[DFT-PBEsol] NbZrTa4 (space group P2/m): near-Fermi-level density of states (DOS, window half-width ≈ 0.4 eV) = 1.395 states/eV per atom, highest Γ-point phonon frequency of the simulation cell = 175.8 cm⁻¹, Ta2Nb–Ta2Zr mixing energy (I4/mmm endmembers as reference) = 26.32 meV atom⁻¹
[DFT-r2SCAN] TaV2Pd9 (space group P-3m1): near-Fermi-level density of states (DOS, window half-width ≈ 0.4 eV) = 0.487 states/eV per atom, spin polarization near the Fermi level = 68.98 %, highest Γ-point phonon frequency of the simulation cell = 231.5 cm⁻¹, largest local magnetic moment (spin contribution) = 1.966 μ_B
[r2SCAN+D4] Ca2SrBaN8 (space group P2): near-Fermi-level density of states (DOS, window half-width ≈ 0.4 eV) = 0.461 states/eV per atom
[r2SCAN+SOC] W3S8O (space group Cmmm), P = 6 GPa: near-Fermi-level density of states (DOS, window half-width ≈ 0.4 eV) = 0.475 states/eV per atom
[DFT-PBEsol] Al3Nb3Si2C4 (space group P-3m1): near-Fermi-level density of states (DOS, window half-width ≈ 0.4 eV) = 0.327 states/eV per atom, isotropic shear modulus μ (Hill approximation) = 79.25 GPa, E_Hill = 207.6 GPa, elastic stiffness constant C11 = 343.9 GPa, elastic stiffness constant C12 = 104.4 GPa, elastic stiffness constant C13 = 105.3 GPa
[DFT-r2SCAN] AuFe4Ti (space group F-43m) (remark: doubtful): near-Fermi-level density of states (DOS, window half-width ≈ 0.4 eV) = 0.687 states/eV per atom, spin polarization near the Fermi level = -50.19 %, highest Γ-point phonon frequency of the simulation cell = 406.6 cm⁻¹, largest local magnetic moment (spin contribution) = 2.699 μ_B
[DFT-HSE06] Nb10SnPb (space group C2/m), -2.25% uniaxial strain along [100], other dimensions held: near-Fermi-level density of states (DOS, window half-width ≈ 0.4 eV) = 0.621 states/eV per atom, elastic strain energy = 7.122 meV atom⁻¹, stress along the uniaxial loading direction (positive for tension) = -5.545 GPa
[r2SCAN+SOC] Ga3InPt4Ge4 (space group P-43m): near-Fermi-level density of states (DOS, window half-width ≈ 0.4 eV) = 0.287 states/eV per atom
[rVV10] Ti3S3Se2Te (space group Cm): near-Fermi-level density of states (DOS, window half-width ≈ 0.4 eV) = 0.419 states/eV per atom, isotropic shear modulus μ (Hill approximation) = 22.00 GPa, E_Hill = 54.75 GPa, highest Γ-point phonon frequency of the simulation cell = 347.5 cm⁻¹, Poisson's ratio (Voigt–Reuss–Hill average) = 0.244
[HISS] AuSn2Bi (space group C2/m): near-Fermi-level density of states (DOS, window half-width ≈ 0.4 eV) = 0.421 states/eV per atom
[AM05] fluorite-type LuH2 (space group Fm-3m): near-Fermi-level density of states (DOS, window half-width ≈ 0.4 eV) = 0.193 states/eV per atom
[r2SCAN+SOC] Ca3YAl8 (space group P3m1): near-Fermi-level density of states (DOS, window half-width ≈ 0.4 eV) = 0.483 states/eV per atom
[BEEF-vdW] AuAgIn4 (space group P4/mmm): near-Fermi-level density of states (DOS, window half-width ≈ 0.4 eV) = 0.387 states/eV per atom
[r2SCAN+D3(BJ)] LiGeAs (space group R3m): near-Fermi-level density of states (DOS, window half-width ≈ 0.4 eV) = 0.066 states/eV per atom
[DFT-HSE06] delta-NbN: near-Fermi-level density of states (DOS, window half-width ≈ 0.4 eV) = 0.353 states/eV per atom, highest Γ-point phonon frequency of the simulation cell = 498.0 cm⁻¹
[DFT-HSE06] Zn4Mg6AuCu (space group Imm2): near-Fermi-level density of states (DOS, window half-width ≈ 0.4 eV) = 0.221 states/eV per atom, highest Γ-point phonon frequency of the simulation cell = 308.2 cm⁻¹